Calculated properties

Crystal	Space group	Theory	Remark	Result
BaYbAsBr	R3m	r2SCAN+rVV10	-	colour CIELAB (L*) 55; colour CIELAB (a*) -1; colour CIELAB (b*) 0.00; colour CIELAB (C*) 1
NiPdZn2	P4/mmm	r2SCAN meta-GGA	-	states at the Fermi level per eV per atom of its element (Ni 3d) 0.35; states at the Fermi level per eV per atom of its element (Pd 4d) 0.11; states at the Fermi level per eV per atom of its element (Zn 3d) 0.009
KLiNpBr5	C2/c	r2SCAN+rVV10	-	hole mass (at 6° from c) 3.3 m_e; hole mass (at 6° from the normal to the bc plane) 18 m_e; hole mass (along b) 48 m_e
RbCaZrF7	Cmcm	r2SCAN meta-GGA	-	energy above hull 0.0 meV/atom; cohesive energy 5.43 eV/atom; density 3.55 g/cm³
Fr2Pt3S4	Fmmm	HSE06 hybrid DFT	-	theoretical band gap 2.62 eV
Cs3RbNa2Bi2	P3m1	r2SCAN+rVV10	-	mean electron mass 0.15 electron masses
In4PbBi3	I4/mcm	r2SCAN+rVV10	metallic, and in good metals electrons carry most of the heat	bulk over shear modulus 3.97; longitudinal sound speed 2.58 km/s; transverse sound speed 1.12 km/s; mean sound speed 1.26 km/s; Debye temperature 122 K; minimum lattice thermal conductivity 0.28 W/(m K)
YScCr2B8	Pmc2_1	r2SCAN meta-GGA	-	shear modulus 212 GPa; Young's modulus 476 GPa; Poisson ratio 0.12; density 4.77 g/cm³; hydrostatic bulk modulus 208 GPa; universal anisotropy index 0.06
BaTe	P6_3/mmc	r2SCAN+rVV10	-	distance to the next valence band 0.55 eV
Rb3LiTl4Cl8	C2/m	r2SCAN+rVV10	-	energy of formation -1.65 eV per atom
SmMo2O7F	P2/c	r2SCAN shifted to the HSE06 gap	4f levels left out	onset of direct absorption at 1 per μm 4.82 eV; theoretical onset above band gap 0.18 eV; onset of direct absorption at 10 per μm 5.07 eV; direct absorption at 589 nm 0.00 per μm; efficiency of an ideal solar cell 0.5 μm thick by direct absorption 0.0 %
Th5Ge4As	I4/m	r2SCAN meta-GGA	-	field gradient Vzz (Ge) -0.76 ×10²¹ V/m²; field gradient's asymmetry (Ge) 0.10; quadrupole coupling size (Ge) 3.59 MHz; highest NQR line (Ge) 0.598 MHz; field gradient Vzz (As) -1.03 ×10²¹ V/m²; field gradient's asymmetry (As) 0.00
PdCrGeO6	P4_2nm	r2SCAN meta-GGA	-	mean spins with what they induce (Cr) 2 μB
Ba3Co4Ge4	I-43m	r2SCAN meta-GGA	-	quadrupole coupling size (Co) 34.0 MHz; highest NQR line (Co) 7.28 MHz; field gradient Vzz (Ge) -6.66 ×10²¹ V/m²; field gradient's asymmetry (Ge) 0.00; quadrupole coupling size (Ge) 31.6 MHz; highest NQR line (Ge) 5.26 MHz
Zr4CoSi	P4/mcc	r2SCAN meta-GGA	-	interband ε2 (0.5 eV) 86; interband ε2 (0.75 eV) 61; interband ε2 (1 eV) 41; interband ε2 (1.25 eV) 33; interband ε2 (1.5 eV) 25; interband ε2 (2 eV) 22
Hf2TiS6	C2/m	r2SCAN+rVV10	-	field gradient Vzz (Hf) -3.24 ×10²¹ V/m²; field gradient's asymmetry (Hf) 0.38; quadrupole coupling size (Hf) 264 MHz; highest NQR line (Hf) 55.8 MHz; field gradient Vzz (Ti) -1.54 ×10²¹ V/m²; field gradient's asymmetry (Ti) 0.02
Zr2CuGa3	Fmmm	r2SCAN meta-GGA	-	mean Bader basin volume (Zr) 15.3 Å³; mean Bader basin volume (Cu) 15.8 Å³; mean Bader basin volume (Ga) 18.3 Å³
Na2MgHfS4	P2/m	r2SCAN + SOC	-	valence spin splitting 0.00 meV; valence spin splitting coefficient α 0.00 eV Å; conduction spin splitting 0.00 meV; conduction spin splitting coefficient α 0.00 eV Å
blödite-type Na2Fe(SO4)2·4H2O	-	HSE06 hybrid DFT	-	theoretical band gap 4.36 eV
Cu6Zn3Ga2	C2/m	r2SCAN meta-GGA	-	mean Bader basin volume (Cu) 12.8 Å³; mean Bader basin volume (Zn) 12.8 Å³; mean Bader basin volume (Ga) 14.2 Å³
LuNi2B2C	I4/mmm	r2SCAN meta-GGA	-	states at the Fermi level per eV per atom of its element (Lu 5d) 0.53; states at the Fermi level per eV per atom of its element (Lu 4f) 0.006; states at the Fermi level per eV per atom of its element (Ni 3d) 0.79; states at the Fermi level per eV per atom of its element (B 2p) 0.26; states at the Fermi level per eV per atom of its element (C 2p) 0.12
Rh2TiIn	P4/mmm	r2SCAN meta-GGA	-	unscreened plasma energy of free electrons 4.21 eV; least unscreened plasma energy over polarisations 2.94 eV; lowest plasmon 12.48 eV; sunlight absorbed by an opaque piece 48 %; daylight through a 10 nm film 20 %; width of hyperbolic range 0.00 eV
Na3PuV2Se6	C2/m	r2SCAN meta-GGA	-	field gradient Vzz (V) -0.33 ×10²¹ V/m²; field gradient's asymmetry (V) 0.27; quadrupole coupling size (V) 0.419 MHz; highest NQR line (V) 0.089 MHz
NaIrIn3	Cmmm	r2SCAN meta-GGA	-	volume 22.5 Å³ per atom
Y3Se	R-3m	r2SCAN+rVV10	metallic, and in good metals electrons carry most of the heat	bulk over shear modulus 1.63; longitudinal sound speed 4.51 km/s; transverse sound speed 2.62 km/s; mean sound speed 2.91 km/s; Debye temperature 279 K; minimum lattice thermal conductivity 0.57 W/(m K)
K3TeO3F3	R3	r2SCAN meta-GGA	-	electron mass (in the ab plane) 0.83 m_e; electron mass (along c) 0.76 m_e
Ni2SbTe	Pbcm	r2SCAN meta-GGA	-	mean Bader basin volume (Ni) 12.5 Å³; mean Bader basin volume (Sb) 21.9 Å³; mean Bader basin volume (Te) 23.9 Å³
K2LiCrCl6	P-3m1	HSE06 hybrid DFT	-	theoretical least direct gap 4.18 eV
Tl2Ac2ZrSe6	C2/m	r2SCAN+rVV10	-	mean Bader charge (Tl) 0.57 e; mean Bader charge (Ac) 1.99 e; mean Bader charge (Zr) 2.07 e; mean Bader charge (Se) -1.20 e
FrPuSbO6	Imma	r2SCAN+U	-	energy above hull 52 meV/atom; density 7.42 g/cm³
CaLa2Cu2O7	I4/mmm	r2SCAN shifted to the HSE06 gap	-	refractive index at long wavelengths 2.98; electronic permittivity 8.88; refractive index at 589 nm 4.42; birefringence at long wavelengths 0.165; birefringence at 589 nm 1.098; onset of direct absorption at 1 per μm 2.16 eV
Y6CN2S2	C2/m	r2SCAN meta-GGA	-	mean interband ε2 from 800 to 2500 nm 12